DFT results

sapphire (Al<sub>2</sub>O<sub>3</sub>), Hf<sub>Al</sub>–N<sub>O</sub>, charge -1, spin 1/2, about C1 symmetry, nucleus: Al with 6 O at 1.81 to 1.99 Å, 3.58 Å from the atom with the most spin
functional: DD-PBE0 on HSE06 geometries
²⁷Al quadrupolar coupling constant: -4.38 MHz
Voronoi spin population of the atom: 0.004 electrons

AlN, Li<sub>Al</sub>–Zn<sub>Al</sub>, charge 0, spin 3/2, about Cs symmetry, nucleus: Al with 4 N at 1.86 to 1.89 Å, 3.82 Å from the atom with the most spin, mean of 2 alike
functional: HSE06
²⁷Al quadrupolar coupling constant: 2.30 MHz
asymmetry parameter of the electric-field-gradient (EFG) tensor: 0.88
Voronoi spin population of the atom: -0.001 electrons
s-projected spin magnetization within the atom's PAW sphere: -0.003 electrons
PAW-sphere p spin population of the atom: -0.005 electrons
d-orbital spin population in the atom's PAW sphere: 0.004 electrons